DFT results

Task: estimate the r2SCAN meta-GGA result for ordered Ga0.5Al0.5Ni (space group Fm-3m).
Answer: electronic density of states near the Fermi level (within about 0.2 eV) 0.411 states/eV per atom, average Fermi velocity 7.366 10⁵ m/s, polycrystalline shear modulus in the Voigt-Reuss-Hill approximation 64.62 GPa, Hill Young's modulus EH 172.8 GPa, elastic modulus C11 209.5 GPa and elastic modulus C12 159.8 GPa

Task: estimate the DFT (PBEsol) result for DyAgCu3Au (space group R3m) (remark: doubtful).
Answer: electronic density of states near the Fermi level (within about 0.2 eV) 1.461 states/eV per atom

Q: What does DFT (PBEsol) give for Ca3RhCu (space group P21/m) (biaxially strained by -1.6% in the (100) plane) (remark: doubtful)?
A: The electronic density of states near the Fermi level (within about 0.2 eV) is 0.375 states/eV per atom.

Q: What does rVV10 give for calcium subnitride (space group R-3m)?
A: The electronic density of states near the Fermi level (within about 0.2 eV) is 0.321 states/eV per atom and the average Fermi velocity is 4.352 10⁵ m/s.